compound & space group & functional & dω/dP of the highest-frequency phonon [cm-1/GPa] & Grüneisen parameter of the highest-frequency mode & min. Grüneisen γ (modes ≥ 50 cm-1) & bulk modulus [GPa] \\
\hline
Cu3Au-type NbIr₃ & - & r2SCAN & 1.5 & 3.00 & 2.7 & 338 \\
Sr₃NiPtO₆ & R3̄c, no. 167 & r2SCAN+U & 4.7 & 0.89 & 0.74 & 121 \\
cubic perovskite SrSnO₃ & - & r2SCAN & 9.1 & 2.17 & 0.43 & 167 \\
cubic antiperovskite Ca₃GeO & - & r2SCAN & 12.2 & 2.27 & 0.58 & 65 \\